## V₂₅O₃₂ (space group P1, no. 1)
r2SCAN+U results
bulk modulus B0: 178 GPa

## Ba₄Os₃O₁₂ (space group R3̄m, no. 166), (0001) surface plane
r²SCAN results
WF: 3.25 eV

## HfV₄O₆ (space group Pnma, no. 62)
HSE results
net magnetic moment μ: 0.00 μB per atom

## HfP (space group Fm-3m)
r2SCAN+rVV10 results
net magnetic moment μ: 0.00 μB per atom

## CsCuFe2Se4 (space group Ccc2)
HSE results
theoretical Eg^dir: 2.08 eV
theoretical energy gap including spin-orbit interaction: 1.96 eV

## CaZn₃S₄ (space group I4̄2m, no. 121)
r²SCAN results
crystal density: 3.43 g/cc
formation energy ΔEcp relative to the most competing phases: 133 meV per atom
cohesive energy Ec: 3.51 eV/atom

## orthorhombic Ni₄B₃
r2SCAN+DMFT at 600 K with a fixed double counting, paramagnetic results
DMFT-calculated electronic gap of the paramagnet: 0.0 eV
m*/m_band (DMFT): 1.20
DMFT Sommerfeld coefficient Cel/T per formula unit: 7.8 mJ/(mol K²)
highest DMFT-calculated instantaneous local moment along the quantization axis: 1.04 Bohr magnetons
maximum persistent local magnetic moment along one axis in the paramagnetic state (DMFT): 0.04 Bohr magnetons

## BaAgAs (space group P63/mmc)
r2SCAN+rVV10 results
theoretical band gap Eg: 0.39 eV